Calculated properties

Within r²SCAN, a neutral N vacancy (next to 3 Ga and 1 In) in GaInN2 (P3m1) (36-atom cell, from the pure elements) is found to have a formation energy of 2.92 eV.